Simulation summary

Within r²SCAN+U, Ni9O14 (P-1, triclinic) is found to have a bulk modulus of 133 GPa.

Within r2SCAN meta-GGA, Zn2In4Se7S (R3m) is found to have a volume of 24 Å³/atom.

The (110) surface of MgB2O4 (I-4, tetragonal) was studied in r2SCAN meta-GGA (remark: may be polar), where its surface energy equals 1.9 J/m2.

Lu2Ni17 (P6_3/mmc, hexagonal) was studied in r2SCAN meta-GGA, where its bulk modulus equals 181 GPa.

MgHf5TiTaN10 (Cm, monoclinic) was studied in r2SCAN meta-GGA, where its volume equals 12 Å³/atom.

Within r2SCAN meta-GGA, the (010) surface of Tb3Co2Ge3 (Cmcm, orthorhombic) is found to have a surface energy of 1.0 J/m2.

Experimentally, As2Se3 (amorphous) has a shear modulus of 7 GPa (solid-like (unrelaxed) modulus of the glass). Experimentally, As2Se3 (amorphous, glass) has a Young's modulus of 18.3 GPa. Within r²SCAN+rVV10, As2Se3 (P2_1/m, monoclinic) is found to have a shear modulus of 20 GPa and a Young's modulus of 48 GPa.

The (001) surface of ordered Ga0.5Al0.5GeTe0.25Se0.75 (P2/m, monoclinic) was studied in band alignment (HSE06, as a correction to r²SCAN+rVV10), where its limiting barrier from rutile TiO2 by HSE06 equals -3.41 eV, its barrier for holes from rutile TiO2 by HSE06 equals -3.41 eV and its barrier for electrons from rutile TiO2 by HSE06 at the most stable face equals 1.32 eV.

Within r2SCAN meta-GGA, GaAl5O9 (C2/m, monoclinic) is found to have a volume of 10 Å³/atom.

Within r2SCAN meta-GGA, the (121) surface of NaGdPd14S16 (C2, monoclinic) (remark: perhaps lowered by a distortion) is found to have a surface energy of 0.9 J/m2.

Within HSE06 hybrid DFT, Zn19S18 (P-4m2, tetragonal) is found to have a computed least direct gap of 2.74 eV.

Tl4MgTe3 (I4/mcm, tetragonal) was studied in r²SCAN+rVV10, where its density equals 8.37 g/cm³, its energy above competing phases equals 64 meV/atom, its cohesive energy equals 2.79 eV/atom and its states at Fermi level equals 0.01 per eV per atom.